Calculated properties

amorphous SiO2 with a surface OH density of 4.1 nm⁻², reaction O-H* + O-Al(OH)2* → (O)2Al(OH)* + H2O (condensation; following O-H* + AlMe3 → O-AlMe2* + CH4 and then O-AlMe2* + H2O → O-AlMe(OH)* + CH4 and then O-AlMe(OH)* + H2O → O-Al(OH)2* + CH4; the grafted Al is bonded to one O and one OH of the surface), 1.45 nm² surface cell | RPBE//r2SCAN+rVV10 (remark: not checked against measurements; one patch of a glass that a learned potential made) | E_a 0.61 eV | ΔE‡_rev (adsorbed products → TS) 0.54 eV | overall E_a (max. rise from any state to a later state, incl. desorption) 1.23 eV